Q: What does PBEsol on HSE06 geometries give for the O-Si pair (Oᵢ–Si(Al)) in corundum (Al₂O₃) (charge 0, spin 1/2, about C1 symmetry, nucleus: O with 3 Al at 1.83 to 1.94 Å and 1 O at 1.89 Å, 1.89 Å from the atom with the most spin) (remark: this charge is never the stable one)?
A: The isotropic ¹⁷O hyperfine coupling a is -46.7 MHz, the axial ¹⁷O hyperfine coupling b (A∥ = a + 2b) is -75.2 MHz, the quadrupole coupling eQVzz/h of ¹⁷O is -4.36 MHz and the net spin on the atom (in its Voronoi cell) is 0.435 electrons.

Task: estimate the PBEsol on HSE06 geometries result for Rh on Hf's site in monoclinic HfO2 (P21/c) (charge 0, spin 1/2, about C1 symmetry, nucleus: O with 1 Rh at 1.96 Å and 2 Hf at 2.07 to 2.09 Å, 1.96 Å from the atom with the most spin).
Answer: isotropic ¹⁷O hyperfine coupling a -1.16 MHz, axial ¹⁷O hyperfine coupling b (A∥ = a + 2b) -3.72 MHz, quadrupole coupling eQVzz/h of ¹⁷O -5.93 MHz and net spin on the atom (in its Voronoi cell) 0.013 electrons